* 4H-carborundum, complex formed by aluminum incorporated on the silicon sublattice and aluminum incorporated on the silicon sublattice (AlSi–AlSi), 4H polytype, charge -1, spin 1/2, on the hexagonal site of Si and the hexagonal site of Si, about Cs symmetry, nucleus: Si with 4 C at 1.85 to 1.90 Å, 3.57 Å from the atom with the most spin, mean of 4 alike: r2SCAN on HSE06 geometries (remark: the isotropic part lacks core polarization) ²⁹Si a_iso 9.80 MHz, b(²⁹Si) (A∥ = a + 2b) 0.20 MHz
* sinoite (disilicon dinitride oxide), nickel incorporated on the silicon sublattice (NiSi), charge +1, spin 5/2, about C1 symmetry, nucleus: Si with 1 O at 1.61 Å and 3 N at 1.71 to 1.75 Å, 3.04 Å from the atom with the most spin, mean of 2 alike: HSE (remark: the isotropic part lacks core polarization) ²⁹Si a_iso 4.82 MHz, b(²⁹Si) (A∥ = a + 2b) -0.26 MHz
* diamond cubic Si (space group Fd-3m), S on Si's site, charge +1, spin 1/2, about Td symmetry, nucleus: Si with 4 Si at 2.36 Å, 6.59 Å from the atom with the most spin, mean of 12 alike: HSE (remark: the isotropic part lacks core polarization) ²⁹Si a_iso -3.12 MHz, b(²⁹Si) (A∥ = a + 2b) 0.01 MHz
* quartz (silicon(IV) oxide) (space group P3₂21, No. 154), complex formed by hafnium incorporated on the silicon sublattice and tin incorporated on the silicon sublattice (HfSi–SnSi), charge -1, spin 1/2, about C1 symmetry, nucleus: Si with 4 O at 1.59 to 1.64 Å, 3.03 Å from the atom with the most spin: PBEsol on HSE06 geometries (remark: a lower, rearranged state exists; the isotropic part lacks core polarization) ²⁹Si a_iso 4.93 MHz, b(²⁹Si) (A∥ = a + 2b) -0.55 MHz
* zircon-type hafnium(IV) silicate, complex formed by fluorine incorporated on the oxygen sublattice and lanthanum incorporated on the hafnium sublattice (FO–LaHf), charge -1, spin 1/2, about Cs symmetry, nucleus: Si with 4 O at 1.64 to 1.68 Å, 2.87 Å from the atom with the most spin: r2SCAN on HSE06 geometries (remark: this charge is never the stable one; the isotropic part lacks core polarization) ²⁹Si a_iso -35.1 MHz, b(²⁹Si) (A∥ = a + 2b) -8.88 MHz
* zinc-blende SiGe, palladium incorporated on the silicon sublattice (PdSi), an ordered alloy, charge +1, spin 1/2, about C3v symmetry, nucleus: Si with 4 Ge at 2.40 Å, 10.02 Å from the atom with the most spin, mean of 3 alike: HSE (remark: sensitive to the k-mesh; rough, as it's sensitive to the k-mesh; the isotropic part lacks core polarization) ²⁹Si a_iso -2.85 MHz, b(²⁹Si) (A∥ = a + 2b) -1.11 MHz
* monoclinic HfO2 (space group P21/c), Si on Hf's site next to Sr on Hf's site, charge -1, spin 1/2, about C1 symmetry, nucleus: Si with 5 O at 1.67 to 1.84 Å, part of the defect, 3.0 Å from the atom with the most spin: HSE (remark: this charge is never the stable one; the isotropic part lacks core polarization) ²⁹Si a_iso 19.4 MHz, b(²⁹Si) (A∥ = a + 2b) -0.49 MHz
* wurtzite AlN (space group P63mc), Li on Al's site next to Si on Al's site, charge 0, spin 1/2, about C1 symmetry, nucleus: Si with 4 N at 1.71 to 1.80 Å, part of the defect, 3.78 Å from the atom with the most spin: DD-PBE0 on HSE06 geometries (remark: the isotropic part lacks core polarization) ²⁹Si a_iso 1.00 MHz, b(²⁹Si) (A∥ = a + 2b) -0.25 MHz
* β-trisilicon tetranitride, complex formed by carbon incorporated on the silicon sublattice and germanium incorporated on the silicon sublattice (CSi–GeSi), charge -1, spin 1/2, about C1 symmetry, nucleus: Si with 4 N at 1.73 to 1.75 Å, 2.71 Å from the atom with the most spin: r2SCAN on HSE06 geometries (remark: the isotropic part lacks core polarization) ²⁹Si a_iso -23.4 MHz, b(²⁹Si) (A∥ = a + 2b) -2.28 MHz
* zircon-type ZrSiO₄, complex formed by nitrogen incorporated on the oxygen sublattice and nitrogen incorporated on the oxygen sublattice (NO–NO), charge +1, spin 1/2, about C1 symmetry, nucleus: Si with 3 O at 1.60 to 1.61 Å and 1 N at 1.78 Å, 1.78 Å from the atom with the most spin: r2SCAN on HSE06 geometries (remark: a lower, rearranged state exists; the isotropic part lacks core polarization) ²⁹Si a_iso 22.3 MHz, b(²⁹Si) (A∥ = a + 2b) -0.58 MHz